DFT results

crystal & system & theory & minimum adsorbate–surface Al–Ru distance [Å] & nearest-neighbor distance from adsorbate Al to surface Al [Å] & minimum adsorbate–surface C–Ru distance [Å] & minimum adsorbate–surface O–Al distance [Å] & minimum adsorbate–surface O–Ru distance [Å] & longest aluminum-carbon bond length in the adsorbate [Å] \\
\hline
Al(acac)(CH3)2 adsorbed on Al/Ru-terminated RuAl(110) & acac: acetylacetonate & rev-vdW-DF2 & 2.57 & 2.73 & 2.11 & 1.94 & 2.21 & 2.18 \\